First-principles data

Ru(10-10) [P63/mmc]/NaCl(100) [Fm-3m] interface by r2SCAN+rVV10 with HSE06 band edges (remark: this method failed a lab check: a barrier's change between two metals on one substrate) => n-type Schottky barrier 2.24 eV, p-type Schottky barrier 4.44 eV
CeO2(110) [Fm-3m]/CdTe(110) [F-43m] heterojunction by r2SCAN+rVV10 with HSE06 band edges => barrier height for holes going from CeO2 to CdTe -2.16 eV, barrier height for electrons going from CdTe to CeO2 0.0267 eV
La(100) [Fm-3m]/LiCl(100) [Fm-3m] by r2SCAN+rVV10 => shortest interatomic distance across the interface 3.06 Å, interface dipole Δ 0.568 eV
Fm-3m NaF(100) on P-4m2 HgCdTe2(112) [zincblende (110)], fit 2 by r2SCAN+rVV10 => work of separation 0.155 J m⁻², shortest interatomic distance across the interface 2.38 Å, interface dipole Δ -1.37 eV
Fm-3m Pt(111) on P63mc BeO(11-20) by r2SCAN+rVV10 (remark: this method failed a lab check: work of separation) => work of separation 0.906 J m⁻²
Mg3PN [Pm-3m], (310) surface plane by r²SCAN => surface energy 1.34 J m⁻²
CoYSi [Pnma] by r²SCAN => atomic volume 16.8 Å^3/atom
IrO2 on Ge(001) by r²SCAN => areal energy density of the interface -1.20 J m⁻²